{"formula": "tetragonal InBa2O3I", "sg": "#129", "xc": "r²SCAN+rVV10 shifted to the HSE06 gap", "refractive index in the long-wavelength limit": 2.04, "high-frequency dielectric constant": 4.17, "index of refraction at 589 nm": 2.11, "long-wavelength birefringence": 0.028, "birefringence Δn at 589 nm": 0.042, "reciprocal dispersive power": 20}
{"formula": "Tutton salt Cs2Co(SO4)2·6H2O", "xc": "r²SCAN+U shifted to the HSE06 gap", "refractive index in the long-wavelength limit": 1.53, "high-frequency dielectric constant": 2.34, "index of refraction at 589 nm": 1.54, "long-wavelength birefringence": 0.012, "birefringence Δn at 589 nm": 0.012, "reciprocal dispersive power": 77, "measured": "refractive index = 1.5085 (at 589 nm, middle principal value, 298 K), size of the birefringence = 0.0075 (monoclinic Tutton's salt, single crystal, at 589 nm)"}
{"formula": "monoclinic HgKBrF2", "sg": "#11", "xc": "r²SCAN+rVV10 shifted to the HSE06 gap", "refractive index in the long-wavelength limit": 1.72, "high-frequency dielectric constant": 2.97, "index of refraction at 589 nm": 1.76, "long-wavelength birefringence": 0.198, "birefringence Δn at 589 nm": 0.224, "reciprocal dispersive power": 25}
{"formula": "cubic BiLiRb2F6", "sg": "#225", "xc": "r²SCAN shifted to the HSE06 gap with spin–orbit coupling", "refractive index in the long-wavelength limit": 1.60, "high-frequency dielectric constant": 2.57, "index of refraction at 589 nm": 1.62, "reciprocal dispersive power": 38, "direct absorption onset at α = 1 μm⁻¹ [eV]": 5.53, "theoretical blueshift of the absorption onset from the bandgap [eV]": 0.46}
{"formula": "KNpTe2", "sg": "R-3m", "xc": "r²SCAN+rVV10 shifted to the HSE06 gap", "refractive index in the long-wavelength limit": 2.54, "high-frequency dielectric constant": 6.47, "index of refraction at 589 nm": 3.12, "long-wavelength birefringence": 0.401, "birefringence Δn at 589 nm": 1.165, "direct absorption onset at α = 1 μm⁻¹ [eV]": 1.74}
{"formula": "orthorhombic Cd2Cs3Cl4F3", "sg": "#44", "xc": "r²SCAN+rVV10 shifted to the HSE06 gap", "refractive index in the long-wavelength limit": 1.67, "high-frequency dielectric constant": 2.79, "index of refraction at 589 nm": 1.69, "long-wavelength birefringence": 0.046, "birefringence Δn at 589 nm": 0.051, "reciprocal dispersive power": 46}
{"formula": "Na2MgZnSb2", "sg": "Ibam", "xc": "r²SCAN+rVV10 shifted to the HSE06 gap", "refractive index in the long-wavelength limit": 3.07, "high-frequency dielectric constant": 9.40, "index of refraction at 589 nm": 3.77, "long-wavelength birefringence": 0.206, "birefringence Δn at 589 nm": 0.546, "direct absorption onset at α = 1 μm⁻¹ [eV]": 1.97}
{"formula": "monoclinic MnCaAs2O7", "sg": "#14", "xc": "r²SCAN+U shifted to the HSE06 gap", "refractive index in the long-wavelength limit": 1.74, "high-frequency dielectric constant": 3.02, "index of refraction at 589 nm": 1.76, "long-wavelength birefringence": 0.047, "birefringence Δn at 589 nm": 0.050, "reciprocal dispersive power": 42}
{"formula": "monoclinic AuLi2K3F9", "sg": "#12", "xc": "r²SCAN shifted to the HSE06 gap", "refractive index in the long-wavelength limit": 1.63, "high-frequency dielectric constant": 2.67, "index of refraction at 589 nm": 1.84, "long-wavelength birefringence": 0.031, "birefringence Δn at 589 nm": 0.334, "direct absorption onset at α = 1 μm⁻¹ [eV]": 2.08}
{"formula": "monoclinic RhAlCl6", "sg": "#5", "xc": "r²SCAN+rVV10 shifted to the HSE06 gap", "refractive index in the long-wavelength limit": 2.01, "high-frequency dielectric constant": 4.04, "index of refraction at 589 nm": 2.08, "long-wavelength birefringence": 0.103, "birefringence Δn at 589 nm": 0.126, "reciprocal dispersive power": 18}
{"formula": "orthorhombic HfInCuSe3", "sg": "#63", "xc": "r²SCAN shifted to the HSE06 gap", "refractive index in the long-wavelength limit": 3.36, "high-frequency dielectric constant": 11.3, "index of refraction at 589 nm": 3.91, "long-wavelength birefringence": 0.193, "birefringence Δn at 589 nm": 0.620, "direct absorption onset at α = 1 μm⁻¹ [eV]": 1.24}
{"formula": "hexagonal ScSrSi4N7", "sg": "#186", "xc": "r²SCAN shifted to the HSE06 gap", "refractive index in the long-wavelength limit": 2.14, "high-frequency dielectric constant": 4.59, "index of refraction at 589 nm": 2.19, "long-wavelength birefringence": 0.008, "birefringence Δn at 589 nm": 0.010, "reciprocal dispersive power": 32}
{"formula": "hexagonal InLuO3", "sg": "#185", "xc": "r²SCAN shifted to the HSE06 gap", "refractive index in the long-wavelength limit": 1.97, "high-frequency dielectric constant": 3.87, "index of refraction at 589 nm": 2.01, "long-wavelength birefringence": 0.027, "birefringence Δn at 589 nm": 0.032, "reciprocal dispersive power": 28}
{"formula": "triclinic C7H5NO5Sr", "sg": "#2", "xc": "r²SCAN+rVV10 shifted to the HSE06 gap", "refractive index in the long-wavelength limit": 1.78, "high-frequency dielectric constant": 3.18, "index of refraction at 589 nm": 1.83, "long-wavelength birefringence": 0.373, "birefringence Δn at 589 nm": 0.420, "reciprocal dispersive power": 24}
{"formula": "Tutton salt Rb2Ni(SeO4)2·6H2O", "xc": "r²SCAN+U shifted to the HSE06 gap", "refractive index in the long-wavelength limit": 1.56, "high-frequency dielectric constant": 2.43, "index of refraction at 589 nm": 1.57, "long-wavelength birefringence": 0.011, "birefringence Δn at 589 nm": 0.012, "reciprocal dispersive power": 62, "measured": "size of the birefringence = 0.0192 (monoclinic Tutton's salt, single crystal, at 589 nm)"}
{"formula": "fluorite-type PbF2", "xc": "r²SCAN shifted to the HSE06 gap with spin–orbit coupling", "refractive index in the long-wavelength limit": 1.83, "high-frequency dielectric constant": 3.36, "index of refraction at 589 nm": 1.87, "reciprocal dispersive power": 30, "direct absorption onset at α = 1 μm⁻¹ [eV]": 5.45, "theoretical blueshift of the absorption onset from the bandgap [eV]": 0.13, "measured": "refractive index = 1.7545 (β, at 706.52 nm, 291.65 K), electronic permittivity = 2.9 (fluorite, approximate value)"}